First-principles data

Crystal  Space group  Method  Result
tetragonal Sr₂Zn₃Al₅  P-4m2  BEEF-vdW  formation energy -0.24 eV/atom
monoclinic LuAlCl₆  C2  rev-vdW-DF2  volume 25.1 Å³/atom